Simulation summary

| crystal | system | method | remark | result |
|---|---|---|---|---|
| SiO₂ glass with six Si atoms per OH group (represented by Si₃₆O₇₅H₆) | reaction Si-OH + H2S → Si-SH + H2O of one molecule with one Si-OH bond, at one 1.61 Å bond picked as typical, with the attacked Si bonded to 4 O, and the leaving O to 1 H and 1 Si at an angle of 117° to the bond | PBE0-D3(BJ) on r2SCAN+rVV10 geometries | the glass is a bond-switching model | calculated E_LUMO − E_HOMO at Γ for the starting cell without the molecule 8.18 eV; calculated supercell band gap at Γ with the unreacted molecule nearby 5.91 eV; calculated E_g (supercell, Γ, product state) 6.46 eV |
| borophosphosilicate glass with three B and two P to 14 Si (modelled as Si28B6P4O75) | reaction P-O + HBr → P-Br + H-O of one molecule with one P-O bond, at one 1.56 Å bond picked for a low transition state, with the attacked P bonded to 4 O, and the leaving O to 1 B and 1 P at an angle of 110° to the bond | PBE0-D3(BJ) on r2SCAN+rVV10 geometries | the glass is a bond-switching model | calculated E_LUMO − E_HOMO at Γ for the starting cell without the molecule 7.63 eV; calculated E_g (supercell, Γ, product state) 6.89 eV |